First-principles data

Crystal	Symmetry	Theory	Linear pressure coefficient of E_g [meV/GPa]	Calculated derivative of the band gap with respect to ln V [eV]	Calculated derivative of the smallest direct gap with respect to ln V [eV]	Bulk modulus [GPa]
Ba5P2O2	Ima2	r2SCAN+rVV10	30.7	-1.37	-1.46	44.6
K3AlO3	C2/m	r²SCAN	112	-4.96	-4.49	44.4
Zn2P2S6	C2/m	r2SCAN+rVV10	53.3	-1.49	1.52	28.1
BaLaCuTe3	Cmcm	r2SCAN+rVV10	-43.5	1.63	0.46	37.4